Simulation summary

LaCo2Ga5 (Immm)
functional: DFT (r2SCAN)
resistivity times mean free path along worst axis: 23.9 ×10⁻¹⁶ Ω m²